Calculated properties

Within r2SCAN, As on Al's site in α-Al2O3 in R-3c (net spin 1 μB at charge -1 and 0 μB at charge -2) (remark: such barriers missed their lab check, and real ones can be far lower) is found to have a classical barrier for electron capture at charge state -1 (configuration-coordinate diagram) of 0.00 eV and a Marcus barrier height for electron trapping at the defect with charge -1 of 0.00 eV. Ni in place of one Ta atom 0.6 Å below the N-terminated ε-TaN(10-11) surface was studied in r²SCAN+rVV10 on rescaled rev-vdW-DF2 geometries (remark: the same calculation in rev-vdW-DF2 missed its lab check on pure metals), where its substitutional defect formation energy E_f (μ_Ni from ferromagnetic bulk Ni, μ_Ta from bulk Ta) equals 1.35 eV and its E_seg (vs. equivalent site 3.7 Å deep, negative when this site is preferred) equals -3.09 eV. Within DD-r²SCAN + one-dimensional multiphonon theory with HSE06 coupling, the (V_Ga–Mg_Ga) defect complex in wurtzite GaN in P6₃mc (spin magnetic moments of 0 and 1 μB in charge states 0 and -1, respectively, metastable in charge state -1) (remark: a lower electronic state was found; other routes probably dominate; such values missed their lab check badly, and real capture can be far faster) is found to have a direct multiphonon-emission cross section for valence-band hole capture at 300 K, q = -1 of 6.4e-19 cm². The Rh_Hf defect in ordered Hf₀.₅Zr₀.₅O₂ in Pc (spin magnetic moments of 1 and 0 μB in charge states -4 and -5, respectively, metastable in charge state -5) was studied in DD-r²SCAN + one-dimensional multiphonon theory with HSE06 coupling (remark: it has rearranged away from the named sites; one charge is never the lowest (negative U); the repulsion is overstated; such values missed their lab check badly, and real capture can be far faster), where its electron capture cross-section σ_n at 300 K via direct multiphonon emission, defect charge q = -4 before capture equals 2.1e-22 cm². polar orthorhombic (Pca21) Hf0.5Zr0.5O2 with Sc on 12.5% of the cation sites and Mo on 6.25% of the cation sites (stress-free, one quasi-random Hf13Zr13Sc4Mo2O64 cell, uniform polarization reversal through the tetragonal structure) was studied in HSE06 on r²SCAN+rVV10 geometries (remark: not checked against measurements), where its polarization switching barrier equals 26.2 meV per formula unit. Within PBEsol (partly with r²SCAN force constants) + T-matrix, Cr on B's site in BN in F-43m (charge +1, 2 unpaired electrons) (remark: not checked against measurements; the defect's scattering is probably a little low; a charged defect's resonance can depend on the cell's size; leaves out scattering by the defect's spin or reorientation; from a small supercell, whose images affect the defect strongly) is found to have a ν_res, lowest resonant scattering frequency of phonons, sharp or broad, from phase shifts of 6.8 THz. a zero-bias MIM junction of FE Hf₀.₅Zr₀.₅O₂(001) (Pca2_1) with Mo(110) on both sides (8 cation planes thick, ordered alloy, bcc Mo strained to fit the film, abrupt single-domain model, polarization counted from cubic fluorite, polarized from bottom to top, with one added H atom in the top electrode, one per 79 Å², neutral cell) was studied in PBEsol on r²SCAN+rVV10 geometries (remark: not checked against measurements), where its ΔE_f(added H), H₂ reference at 0 K, uncorrected equals 0.18 eV. Within r2SCAN, V on Zr's site in amorphous ZrB2 (mean over sites) (remark: not checked against measurements; a learned potential made the glass; some hops differ from the host atom's; sites were chosen for an easy hop of the host's atom) is found to have a binding energy with an adjacent zirconium vacancy, positive when binding is favorable of -0.09 eV and an E_a(vacancy hop) − E_a(Zr self-hop), from barrier difference minus vacancy binding of 0.20 eV. Within r2SCAN, an O atom (bonded to 1 Ga and 2 Zn; 2.73 Å from the defect) at an O vacancy holding one H (charge -1; as H on metal; the missing O was bonded to 1 Ga and 3 Zn; nearest metals Zn at 1.8 Å, Zn at 1.9 Å, Ga at 2.3 Å, Zn at 2.4 Å and Zn at 3.3 Å) in amorphous GaZnO_x (Ga/Zn = 1/2) (remark: such values missed their lab check; a learned potential made the glass; metals trap two of the electrons, and in HSE06 such forms are almost never as stable as charge +1; includes a lasting rearrangement of the glass) is found to have a nuclear quadrupole coupling constant C_Q of ¹⁷O of 4.86 MHz and a quadrupolar asymmetry parameter η_Q of 0.68. Within r²SCAN+rVV10, the reaction Si-H + HBr → Si-Br + H2 of one molecule with one Si-H bond in hydrogenated amorphous silicon, with 10% H (modelled as H12Si108) (at one 1.49 Å bond picked for a low transition state, with the attacked Si bonded to H at 1.49, Si at 2.37, Si at 2.42 and Si at 2.48 Å, and the leaving H to 1 Si, at the transition state) (remark: a learned potential made the glass; other bonds change too; the highest of 3 saddles; a higher saddle may lie on the way; the gap nearly closes, so one determinant may be unreliable) is found to have a wavenumber of the imaginary mode with the remaining glass immobilised of 70 cm-1, a d(Si–H) between the attacked and leaving atoms of 3.21 angstrom, a Si–Br distance (attacked atom to the molecule's Br) of 3.09 angstrom, a distance d(Br–H) between the molecule's Br and the H being transferred of 3.19 angstrom and a H–H distance between the leaving and transferred atoms of 0.75 angstrom. Within r2SCAN, S on O's site next to Zr on Si's site in α-quartz SiO2 in P3221 (net spin 0 μB at charge +2 and 1 μB at charge +1, in a metastable form at charge +1) (remark: it has rearranged away from the named sites; the carrier changes its orbital on the way; one vibration describes it poorly; such barriers missed their lab check, and real ones can be far lower) is found to have a classical activation energy for hole capture at charge +1, from the CC diagram of 0.84 eV. Within r²SCAN with half a core hole, an O atom (neighbours Zn at 1.88 Å (which has 4 O), In at 2.02 Å (5 O), In at 2.08 Å (6 O); 3.49 Å from the defect) at an O vacancy (charge +2; the missing O was bonded to 4 In; nearest metals In at 2.3 Å, In at 2.7 Å, In at 2.7 Å, In at 2.9 Å and In at 3.5 Å) in amorphous InZnO_x (In/Zn = 5/1) (remark: such values missed their lab check; a learned potential made the glass; includes a lasting rearrangement of the glass) is found to have an O K-edge NEXAFS onset shift referenced to the same atom without the defect of -0.16 eV and a shift of the intensity-weighted mean energy of the O K-edge absorption vs. the same atom with the defect absent of 0.11 eV. Within r2SCAN, W interstitial in a-LaAlO₃ (charge state 0, averaged over cells) (remark: not checked against measurements; a learned potential made the glass) is found to have a diffusion barrier for 10 Å of travel starting at the global-minimum site of 2.79 eV. Within HSE06 on r²SCAN geometries, an O atom (bonded to 2 In and 2 Zn; 3.41 Å from the defect) at an O vacancy holding one H (charge +1; as H on metal; the missing O was bonded to 1 In and 2 Zn; nearest metals Zn at 1.7 Å, Zn at 1.9 Å, In at 2.2 Å, Zn at 3.3 Å and Zn at 3.5 Å) in amorphous InZnO_x (In/Zn = 1/1) (remark: such values missed their lab check; a learned potential made the glass) is found to have a nuclear quadrupole coupling constant C_Q of ¹⁷O of 2.40 MHz. A foreign Pb atom on the (111) crystal face of Cu in Fm3̄m (substitutional Pb in the Cu edge row of a close-packed step (type B, triangular microfacet), Pb–Pb spacing 7.6 Å along the step, unreconstructed vicinal (332) with 11.7 Å terraces) was studied in PBEsol, where its height relative to the unrelaxed step edge equals 0.42 angstrom, its lateral offset from the unrelaxed step edge toward the lower terrace equals 0.25 angstrom and its shortest lead-copper distance equals 2.65 angstrom. Within r2SCAN, interstitial O near the interface of amorphous SiO2 on amorphous InGaZnO4 (5.7 Å into the amorphous InGaZnO4 from interface 1, bonded to 1 In + 1 O + 1 Zn at charge +2, bonded to 2 Ga + 1 In + 1 Zn at charge -2) (remark: one site in one model; a metastable level in HSE06; the glass itself may hold the carrier; the defect moves or rebonds away from this site; the same calculation in HSE06 missed its lab check) is found to have a thermodynamic transition level ε(0/-1) relative to the valence band maximum of amorphous InGaZnO₄ of 1.28 eV. Within r²SCAN+rVV10, a surface O atom (bonded to 2 Zr, and to Si of the adsorbate; 0.1 Å above the adsorbate-free surface's top heavy atom) beside intact adsorbed SiH2Cl2 on bare, unpassivated (1̄11) surface of the monoclinic polymorph of ZrO₂ (areal coverage of 0.75 per square nanometer) (remark: at best metastable, as a reacted form is lower) is found to have a min. O-Zr bond distance of 2.13 angstrom, a largest bond length d(O–Zr) of 2.26 angstrom and a r(O_surf–Si_ads) of 1.64 angstrom. Within LAK on r²SCAN geometries, an O atom (bonded to 3 Ga; 3.03 Å from the defect) at interstitial H (charge -1; as H on metal; nearest metals Zn at 1.7 Å, Zn at 1.8 Å, Ga at 3.0 Å, Ga at 3.1 Å and Ga at 3.1 Å) in amorphous GaZnO_x (Ga/Zn = 1/1) (remark: such values missed their lab check; a learned potential made the glass; usually not the lowest form at this charge) is found to have a nuclear quadrupole coupling constant C_Q of ¹⁷O of 5.74 MHz. Within HISS, C on O's site next to a vacancy of O in monoclinic HfO2 in P21/c (on the O site with 4 Hf neighbours at a mean 2.20 Å and the O site with 3 Hf neighbours at a mean 2.08 Å, net spin 0 μB at charge 0 and 1 μB at charge -1) (remark: the host also self-traps holes; such values missed their lab check) is found to have an emission linewidth at 0 K for hole capture by the -1 charge state of 0.50 eV. Within harmonic transition-state theory on optB88-vdW//rev-vdW-DF2, the reaction (CH3)2NNH2* → N(CH3)2* + NH2* on Ru(0001) precovered with 2.0 CH2CHCHCH2 per nm² (1.02 nm² cell) (remark: the same calculation in rev-vdW-DF2 missed its lab check on clean surfaces' barriers; may be too fast, as any rise to the separated fragments isn't counted) is found to have a log₁₀ of the forward rate constant k_f (s⁻¹) at 200 °C of 11.4, a log₁₀ of the forward rate constant k_f (s⁻¹) at 300 °C of 11.7 and a log₁₀ of the forward rate constant k_f (s⁻¹) at 400 °C of 11.9. the antipolar Pbca phase of Hf₀.₅Zr₀.₅O₂ with Mg substituted on 3.12% of the cation sites and 1.56% of the O sites vacant for charge compensation (epitaxially strained to the (001) plane of the polar phase at +1% biaxial strain, in its own lowest-energy orientation, single Zr₁₆Hf₁₅MgO₆₃ SQS) was studied in r²SCAN+rVV10, where its mean Bader net atomic charge on magnesium equals 1.77 e, its mean Bader net atomic charge on hafnium equals 2.73 e, its mean Bader net atomic charge on zirconium equals 2.69 e and its mean Bader net atomic charge on oxygen equals -1.36 e. Within DD-PBE0 on HSE06 geometries, the (Mg_Ti–F_O) defect complex in antiferrodistortive SrTiO₃ (charge 0, spin 1/2, on the O site with 4 Sr and 2 Ti at a mean 2.49 Å, about C1 symmetry, nucleus: O with 2 Ti at 1.92 to 2.07 Å and 2 Sr at 2.62 to 2.72 Å, 2.57 Å from the atom with the most spin) (remark: this charge is never the stable one; some of the distortion may be the host's own) is found to have an a_iso(¹⁷O) of -16.4 MHz, an anisotropic ¹⁷O hyperfine coupling constant b (A∥ = a + 2b) of -26.0 MHz, a quadrupolar coupling constant χ of oxygen-17 of -2.85 MHz and an atomic spin population (Voronoi partitioning) of 0.159 electrons. Ni(tmeda)(CH₃)Cl* + H* -> Ni(tmeda)Cl* + CH₄* on the (111) surface of nickel (tmeda: tetramethylethylenediamine) was studied in harmonic transition-state theory on r²SCAN+rVV10//rev-vdW-DF2 (remark: the same calculation in rev-vdW-DF2 missed its lab check on barriers; only an estimate, as no saddle converged; further bonds break past the saddle), where its base-10 logarithm of the per-site forward rate constant in s⁻¹ at 200 °C and unit coverages equals 5.8, its base-10 logarithm of the per-site forward rate constant in s⁻¹ at 300 °C and unit coverages equals 7.1, its base-10 logarithm of the per-site forward rate constant in s⁻¹ at 400 °C and unit coverages equals 8.0 and its base-10 logarithm of the per-site reverse rate constant in s⁻¹ at 300 °C and unit coverages equals -1.8. DB_In (back bonds to 2 P + 1 O) near the Al₂O₃/InP interface on the In-terminated (001) face of InP (0.5 Å into the InP from interface 1, the upper cation-terminated (001) face of InP against Al2O3, total charge 0, reaction: In• + HCl → In-Cl + H) was studied in LC-ωPBE (remark: one path at one site in one model; the released atom ends up bonded, not free; not checked against measurements), where its IS energy referenced to the separated reactants, neutral dangling bond and gas-phase HCl equals -0.08 eV. Within r2SCAN, PtAl2 in Fm-3m (fluorite-type structure, under a constant hydrostatic tension of 2 GPa, in tension along [111], other stresses relaxed, stress and strain counted from the hydrostatic state) (remark: past the first instability in r2SCAN) is found to have an enthalpy change ΔH at a tensile strain of 32.5% of 380.3 meV/atom and an enthalpy change ΔH at a tensile strain of 35% of 417.4 meV/atom. 1L MgCl₂ sliding on 1L PtSe₂ in parallel orientation from AbC-AbC to AbC-BcA stacking (stacking notation starts at the bottom, capitals mark anions, common in-plane lattice imposed on the layers) was studied in r²SCAN+rVV10 (remark: not checked against measurements), where its lattice constant equals 3.661 angstrom, its in-plane strain ε_xx = ε_yy of the PtSe₂ layer equals -0.70 %, its in-plane strain ε_xx = ε_yy of the MgCl₂ layer equals 1.35 %, its change in the electrostatic potential step (top vacuum minus bottom vacuum) equals -60.9 mV, its switchable 2D polarization (half the absolute change in out-of-plane dipole moment per unit area) equals 0.270 pC/m and its interlayer binding energy (in AbC BcA stacking) equals 13.16 meV/Å². Within LDA, NaTaO₃ crystallized in a perovskite lattice ((110) film, 0% epitaxial strain, P1̄ phase, pseudocubic a ≤ b, monodomain, at constant strain and T = 0 K) (remark: the same calculation in r2SCAN+rVV10 missed its lab check; the soft mode is very sensitive to the pseudopotentials) is found to have an out-of-plane ε_r between E = −1 and +1 MV/cm of 107, a through-thickness polarization induced by a 1 MV/cm field of 9.39 μC cm⁻² and an out-of-plane W_st at 1 MV/cm of 4.52 J/cm³. a parallel bilayer of GaSe sliding from AbbA BccB to AbbA CaaC stacking (at +4% biaxial strain, sites lettered from the bottom, anions in capitals) was studied in rev-vdW-DF2 (remark: not checked against measurements; sensitive to the choice of valence shells), where its binding energy per area between adjacent layers equals 15.53 meV Å⁻², its interlayer sliding barrier equals 18.45 meV per unit cell, its activation energy per unit area for layer sliding equals 1.377 meV Å⁻² and its maximum lateral force per unit area during interlayer sliding equals 307 MPa. Within r²SCAN on HSE06 geometries, the (Liᵢ–Fe_Ga) defect complex in monoclinic Ga₂O₃ (charge +1, spin 5/2, on the Ga site with 6 O at a mean 2.00 Å, about C1 symmetry, nucleus: O with 1 Li at 1.83 Å, 2 Ga at 1.87 to 2.04 Å and 1 Fe at 2.00 Å, 2.0 Å from the atom with the most spin) is found to have a quadrupolar coupling constant χ of oxygen-17 of 4.16 MHz and an atomic spin population (Voronoi partitioning) of 0.124 electrons. Within HSE06, an O atom (bonded to 2 Si at 1.61 Å with an angle of 146°; 3.5 Å from the defect's centre; 5.0 Å into the amorphous SiO2 from the interface) at an O vacancy (charge 0; 3.4 Å into the amorphous SiO2 from the interface) in a stack of SiO₂/strained-Si₀.₇₅Ge₀.₂₅(110) (in-plane lattice constant of Si) (remark: one small model of the interface) is found to have a ground-state IAO charge of O of -0.93 e. Within LAK on r²SCAN geometries, an H atom (of a hydroxyl; nearest O at 0.980 and 1.90 Å; its O has In at 2.20 Å (which has 6 O), In at 2.24 Å (5 O), In at 2.26 Å (5 O)) at interstitial H (charge +1; as a hydroxyl; nearest metals Zn at 2.5 Å, Ga at 2.6 Å, In at 2.6 Å, In at 2.7 Å and In at 2.7 Å) in amorphous InGaZnO_x (In/Ga/Zn molar ratio 2/3/1) (remark: such values missed their lab check, which had only other elements; a learned potential made the glass) is found to have a ²H quadrupolar coupling constant (C_Q) of 0.249 MHz and a quadrupolar asymmetry parameter η_Q of 0.07. The band of the Mo-N stretch of N bonded to Mo and Si (mixed with the twist of NH2 bonded to two Si; Si-N stretch of N bonded to Mo and Si; one mode per cell) at the reacting site after the step N-MoF5* + N2H4 → N-MoF4(NHNH2)* + HF (earlier: MoF6 binds at N-H and loses F as HF; one surface proton had also moved) on (0001)-oriented β-Si₃N₄ with 6.0 NH₂ and 6.0 NH surface species per nm² (cell area 1.5 nm²) was studied in rev-vdW-DF2 (remark: the product may have lower forms), where its avg. bond length (stretching bonds) equals 1.779 angstrom.